Sn diffusion in bulk hcp Ru by r2SCAN (remark: this method missed its lab check) → energy difference between substitutional Sn and the most stable state of Sn there 0.00 eV, energy of the Sn_Ru–v_Ru pair above the most favourable Sn configuration there 2.25 eV